Simulation summary

compound & symmetry & functional & result \\
\hline
Gd6Y6Al16Si3O48 & R3 & HSE06 & computed minimum direct energy gap 5.41 eV \\
CsGaGe4Se10 & I-4 & HSE06 & computed minimum direct energy gap 2.94 eV; computed band gap in the presence of spin-orbit coupling 2.84 eV \\